Calculated properties

compound	system	functional	remark	isotropic ¹³⁹La hyperfine coupling a [MHz]	axial ¹³⁹La hyperfine coupling b (A∥ = a + 2b) [MHz]
hexagonal La₂O₃	complex of a Ge-on-La substitution and a La vacancy, charge -1, spin 1/2, about C1 symmetry, nucleus: La with 7 O at 2.35 to 2.69 Å, 2.69 Å from the atom with the most spin	HSE06	this charge is never the stable one; the isotropic part lacks core polarization	-12.8	-1.44